Simulation summary

With transition-state theory on rev-vdW-DF2//r²SCAN+rVV10, we obtain for the reaction Ru(EtCp)(NC4H4) → C11H12NRu* + H* (by C-H scission, on the surface's metal atoms; Ru(EtCp)(NC4H4) = (ethylcyclopentadienyl)(pyrrolyl)ruthenium) at a full inhibitor layer of aniline (bound by aniline → C6H6N* + ½ H2; 4.5 per nm²) on TiN(100) (clean surface) (supercell area 1.78 nm², p_gas = 10 Pa) (remark: not checked against measurements; from a constrained structure, not a true saddle; the inhibitors move aside, over an unknown barrier; with estimated vibrations) a log10 of the reaction probability per impingement at T = 250 °C of -46.2.
Calculations on the reaction MoF6 → MoF4* + F* + F* at a full inhibitor layer of bis(dimethylamino)dimethylsilane (bound by SiMe2(NMe2)2 → SiC6H17N2* + ½ H2; 2.0 per nm²), less one molecule per cell, on bare Mo(110) (1.54 nm² cell, gas at 10 Pa) with transition-state theory on r²SCAN+rVV10 (remark: not checked against measurements; an upper limit; with estimated vibrations) yield a log10 of the reaction probability per impingement at T = 400 °C of 0.0.